Simulation summary

RuTa2Sc(010) (Immm, No. 71), 6.7 Å film by DFT (LDA) -> density of states within about 0.2 eV of the Fermi energy 1.060 states/eV per atom
AgRuScY(110) (P4mm, No. 99), 9.3 Å film by DFT-PBEsol (remark: doubtful) -> density of states within about 0.2 eV of the Fermi energy 0.714 states/eV per atom
platinum, (10-10) thin film, about 10 Å thick, with Rh for the outermost Pt by hybrid DFT (HSE06) -> density of states within about 0.2 eV of the Fermi energy 1.008 states/eV per atom
Ga2Au2Sb(0001) (P63/mmc, No. 194), 6.4 Å film by DFT (LDA) -> density of states within about 0.2 eV of the Fermi energy 0.391 states/eV per atom
CaPdCuZn (R3m), (11-20) surface, 4.3 Å film by hybrid DFT (HSE06) -> density of states within about 0.2 eV of the Fermi energy 0.310 states/eV per atom
Al2CuNiRu(110) (I4mm, No. 107), 6.3 Å film by AM05 -> density of states within about 0.2 eV of the Fermi energy 0.558 states/eV per atom
Y5NiAu4 (P4/mmm), (101) surface, 13.8 Å film by HISS -> density of states within about 0.2 eV of the Fermi energy 0.539 states/eV per atom
vanadium metal(0001) (Im-3m, No. 229), 10.6 Å film by TM -> density of states within about 0.2 eV of the Fermi energy 1.556 states/eV per atom
Sn2Zr4CN (P-3m1, No. 164) by TASK -> density of states within about 0.2 eV of the Fermi energy 0.364 states/eV per atom
CuRh4Zr5(110) (P4/mmm, No. 123), 7.0 Å film by HISS -> density of states within about 0.2 eV of the Fermi energy 0.422 states/eV per atom
GaCo2Ge2(0001) (P-3m1, No. 164), 4.7 Å film by r2SCAN+rVV10 -> density of states within about 0.2 eV of the Fermi energy 0.679 states/eV per atom
PdGaO2 (R-3m), (11-20) surface, 7.3 Å film by vdW-DF3-opt2 -> density of states within about 0.2 eV of the Fermi energy 0.176 states/eV per atom
BaAg (Pnma), (010) surface, 4.9 Å film by SOGGA (remark: doubtful) -> density of states within about 0.2 eV of the Fermi energy 0.547 states/eV per atom
NbZr3Te8 (R-3m, No. 166), 2D slab, 2 layers by HSE06+D3(BJ) (remark: doubtful) -> density of states within about 0.2 eV of the Fermi energy 0.207 states/eV per atom
Sn2CuPdLa (P21/m, No. 11) by r2SCAN+SOC -> density of states within about 0.2 eV of the Fermi energy 0.423 states/eV per atom
Zr8Cu (I4/mmm), (100) surface, 18.9 Å film by r2SCAN+SOC -> density of states within about 0.2 eV of the Fermi energy 1.173 states/eV per atom